DFT results

| Formula | Symmetry | Method | Energy of formation [eV per atom] |
|---|---|---|---|
| Ti2Ge | P-62m, #189 | vdW-DF2 | -0.4 |
| Au2AgZn | R-3m | BEEF-vdW | -0.1 |